{"formula": "hexagonal hafnium diboride", "sg": "P6/mmm", "case": "Cl at a vacancy trap on the Hf sublattice, Cl coordinated by 4 B and 2 Hf", "xc": "r2SCAN+rVV10 on rescaled r2SCAN geometries", "remark": "not checked against measurements", "interstitial Cl–vacancy binding energy without zero-point correction (positive = attractive) [eV]": 7.73, "energy released when the vacancy captures an interstitial Cl atom (positive if exothermic, with r²SCAN zero-point correction) [eV]": 7.78}
{"formula": "TiSi2", "sg": "Cmcm", "case": "Cl trapped at a vacancy of Ti, Cl next to 8 Si", "xc": "RPBE on rescaled r2SCAN geometries", "remark": "not checked against measurements", "interstitial Cl–vacancy binding energy without zero-point correction (positive = attractive) [eV]": 2.80, "energy released when the vacancy captures an interstitial Cl atom (positive if exothermic, with r²SCAN zero-point correction) [eV]": 2.83}
{"formula": "tetragonal tungsten disilicide", "sg": "I4/mmm", "case": "Cl at a vacancy trap on the Si sublattice, Cl coordinated by 5 W and 5 Si", "xc": "PBEsol on rescaled r2SCAN geometries", "remark": "not checked against measurements", "interstitial Cl–vacancy binding energy without zero-point correction (positive = attractive) [eV]": 6.61, "energy released when the vacancy captures an interstitial Cl atom (positive if exothermic, with r²SCAN zero-point correction) [eV]": 6.64}
{"formula": "orthorhombic dinickel silicide", "sg": "Pnma", "case": "Cl at a vacancy trap on the Ni sublattice, lowest-energy Ni site, Cl coordinated by 8 Ni, one Si atom moved from its own sublattice to the Ni sublattice", "xc": "r²SCAN", "remark": "not checked against measurements; the small cell strains the interstitial, raising its energy; includes the vacancy's move to another kind of site", "interstitial Cl–vacancy binding energy without zero-point correction (positive = attractive) [eV]": 2.30, "interstitial Cl–vacancy binding energy including zero-point energy (positive = attractive) [eV]": 2.31}
{"formula": "hexagonal Ti2AlN", "sg": "P63/mmc", "case": "Cl at a vacancy trap on the Al sublattice, nearest neighbors of Cl: 3 Ti", "xc": "PBEsol on rescaled r2SCAN geometries", "remark": "not checked against measurements", "interstitial Cl–vacancy binding energy without zero-point correction (positive = attractive) [eV]": 3.74, "energy released when the vacancy captures an interstitial Cl atom (positive if exothermic, with r²SCAN zero-point correction) [eV]": 3.76}